Crystal  Space group  Case  Theory  Remark  Result
Mo3Al  Pm-3n  Mg migration by the vacancy mechanism, on Mo's site, paired with a vacancy of Mo  RPBE on r2SCAN geometries  not checked against measurements; an upper bound; activation energies built on it missed their lab check  migration barrier (along [010]) 3.61 eV; upper bound on the migration barrier (in all three dimensions) 3.84 eV; top of the highest hop in which the guest moves (above the lowest guest-vacancy pair) 2.32 eV
NbSi2  P6222  Ir migration by the vacancy mechanism, on Si's site, paired with a vacancy of Si  optB86b-vdW on r2SCAN geometries  not checked against measurements; activation energies built on it missed their lab check  migration barrier (along [001]) 1.00 eV; upper bound on the migration barrier (in all three dimensions) 1.21 eV; top of the highest hop in which the guest moves (above the lowest guest-vacancy pair) 1.00 eV
ScAl  Pm-3m  Bi migration by the vacancy mechanism, starting from Bi on Sc's site and a vacancy of Sc, whose lowest pair has Bi moved to Al's site  optB86b-vdW on r2SCAN geometries  not checked against measurements; the whole cell distorts, so it may depend on the cell's size; an upper bound; activation energies built on it missed their lab check  migration barrier (in all three dimensions) 1.50 eV; top of the highest hop in which the guest moves (above the lowest guest-vacancy pair) 1.39 eV
CuAu-I ordered InGaAs2  P-4m2  Se migration by the vacancy mechanism, an ordered alloy, path: the lowest for long-range travel within one plane, on As's site, paired with a vacancy of As, charge +2  DFT-PBEsol  the pair may not be bound; not checked against measurements  migration barrier 2.11 eV
diffusion of the pair of substitutional W and a vacancy on Ti sites along the (131) twin boundary in C54 TiSi2  -  a shortest, c longest  DFT-PBEsol  not checked against measurements; a lower path may exist  migration barrier (along [10-1]) 4.82 eV; migration barrier in the easiest direction minus the bulk's -0.68 eV; migration barrier in the easiest direction minus the bulk's, plus the segregation energy -1.72 eV
W$_2$C  P$\bar{3}$1m  interstitial Mn diffusion  RPBE on r2SCAN geometries  not checked against measurements; a lower path may be missing  migration barrier (within the (001) plane) 1.00 eV; upper bound on the migration barrier (in all three dimensions) 1.12 eV; solution energy at the highest saddle (against bulk Mn) 4.83 eV
wurtzite BeO  P63mc  Cr migration by the interstitial mechanism, path: the lowest for long-range travel, charge 0  DFT-PBEsol  not checked against measurements  migration barrier 1.44 eV; migration volume (positive if pressure raises the barrier) 2.1 Å³
MoP  P$\bar{6}$m2  vacancy-assisted Au migration, on the P sublattice, in a pair with one P vacancy  DFT (r2SCAN)  not checked against measurements; activation energies built on it missed their lab check  migration barrier (within the (001) plane) 1.75 eV; upper bound on the migration barrier (in all three dimensions) 3.94 eV; top of the highest hop in which the guest moves (above the lowest guest-vacancy pair) 1.66 eV
TaB$_2$  P6/mmm  vacancy-assisted Rh migration, on the Ta sublattice, in a pair with one Ta vacancy  PBEsol on r2SCAN geometries  not checked against measurements; activation energies built on it missed their lab check  migration barrier (within the (001) plane) 4.90 eV; upper bound on the migration barrier (in all three dimensions) 8.12 eV; top of the highest hop in which the guest moves (above the lowest guest-vacancy pair) 1.50 eV
HfC  Fm$\bar{3}$m  interstitial Ni diffusion  DFT (r2SCAN)  not checked against measurements  migration barrier (in all three dimensions) 1.24 eV; solution energy at the highest saddle (against bulk Ni) 6.20 eV
Pd2Si  P-62m  Al migration by the vacancy mechanism, on Pd's site, paired with a vacancy of Pd  RPBE on r2SCAN geometries  not checked against measurements; activation energies built on it missed their lab check  migration barrier (within the (001) plane) 0.94 eV; upper bound on the migration barrier (in all three dimensions) 1.33 eV; top of the highest hop in which the guest moves (above the lowest guest-vacancy pair) 0.35 eV
Hf  P6$_3$/mmc  interstitial Fe diffusion  PBEsol on r2SCAN geometries  not checked against measurements; activation energies built on it missed their lab check  migration barrier (along [001]) 0.16 eV; migration barrier (in all three dimensions) 0.37 eV
HfN  Fm$\bar{3}$m  vacancy-assisted Ga migration, on the Hf sublattice, in a pair with one Hf vacancy  optB86b-vdW on r2SCAN geometries  not checked against measurements; activation energies built on it missed their lab check  migration barrier (in all three dimensions) 3.51 eV; top of the highest hop in which the guest moves (above the lowest guest-vacancy pair) 1.00 eV
diffusion of the interstitial N along the coincidence interface of tetragonal MoSi2(110) with Si-terminated 3C-SiC(111)  -  4:9 lattice match, 0.1° rotation, strains of -2% and -2.3% in SiC  DFT (r2SCAN)  this method missed its lab check; an idealized interface  migration barrier (along [-111]) 2.39 eV; migration barrier (in the plane, perpendicular to [-111]) 3.01 eV; migration barrier in the easiest direction minus the bulk's 1.43 eV; migration barrier in the easiest direction minus the bulk's, plus the segregation energy -3.53 eV
NbB$_2$  P6/mmm  vacancy-assisted Cr migration, on the Nb sublattice, in a pair with one Nb vacancy  PBEsol on r2SCAN geometries  not checked against measurements; activation energies built on it missed their lab check  migration barrier (within the (001) plane) 5.45 eV; upper bound on the migration barrier (in all three dimensions) 8.42 eV; top of the highest hop in which the guest moves (above the lowest guest-vacancy pair) 3.14 eV
TaC  Fm$\bar{3}$m  interstitial Fe diffusion  RPBE on r2SCAN geometries  not checked against measurements  migration barrier (in all three dimensions) 2.00 eV; solution energy at the highest saddle (against bulk Fe) 7.21 eV